crystal	case	theory	remark	shortest non-bonded adsorbate F to surface Ge distance [angstrom]	largest adsorption-induced change in Xe-F bond length [angstrom]
XeF2 on mono-H-terminated Ge(100)-(2×1), both dimer atoms carrying one H each	molecular adsorbate, areal density 0.78 nm⁻²	r²SCAN+rVV10	at best metastable, as a reacted form is lower in r2SCAN+rVV10	2.95	0.032